At the PBE level, an ultrathin sheet of Bi2Sb4Se6Te3 (biaxial in-plane strain ε = -2.4%) shows a conduction band minimum below the vacuum level of 4.51 eV.
According to MS2, a sheet of Ge4Te3S has a conduction band minimum below the vacuum level of 3.48 eV.
According to r²SCAN+rVV10, an ultrathin sheet of Sn3S4Se2 (remark: doubtful) has a conduction band minimum below the vacuum level of 5.07 eV.
According to PBE, an ultrathin sheet of ordered W0.5Mo0.5Se0.5STe0.5 (uniaxial strain ε_xx = -0.8%, x ∥ shortest lattice vector) (remark: doubtful) has a conduction band minimum below the vacuum level of 4.37 eV.